First-principles data

1. Fe2Co3Ni2 in R3m: DFT-PBEsol net moment 1.56 μB/atom
2. MnAu₇ in I4/mmm, #139: DFT-PBEsol net moment 0.00 μB/atom
3. MnNiSb₂ in P3̄m1, #164: DFT-HSE06 (remark: not the ground state) net moment 1.27 μB/atom
4. Ta₃Cr₄ in I4/mmm, #139, on the lattice of Ta3Nb4: DFT-HSE06 net moment 1.26 μB/atom